Formula & System & Theory & Remark & ⁶⁹Ga isotropic hyperfine coupling [MHz] & Axial hyperfine coupling constant b of ⁶⁹Ga (with A∥ = a + 2b) [MHz] \\
\hline
wurtzite gallium nitride & complex formed by substitutional calcium on the gallium site and substitutional manganese on the gallium site (Ca_Ga–Mn_Ga), charge 0, spin 3/2, about Cs symmetry, nucleus: Ga with 4 N at 1.94 to 2.03 Å, 3.15 Å from the atom with the most spin & HSE & the isotropic part lacks core polarization & 16.3 & 0.92 \\